{"compound": "V_Si near the SiO2/Si0.5Ge0.5(001) interface (Si0.5Ge0.5 strain-relaxed)", "system": "at a depth of 8.9 Å in the Si0.5Ge0.5 from interface 2, with 2 Ge + 2 Si as nearest neighbors", "method": "TASK", "remark": "one site in one model; one charge is only metastable; a nearby site is lower; a lower state of another sort isn't counted; the same calculation in HSE06 missed its lab check", "transition level above valence band of Si0.5Ge0.5 (-2/-3) [eV]": 1.16, "transition level above valence band of Si0.5Ge0.5 (-3/-4) [eV]": 1.33}